compound  case  theory  remark  C_Q(⁷¹Ga) [MHz]
amorphous InGaZnO4  Ga atom (bonded to 5 O at 1.88 to 2.00 Å), defect-free, quenched sample 3  r2SCAN with semicore states  such values missed their lab check; a learned potential made the glass  -8.0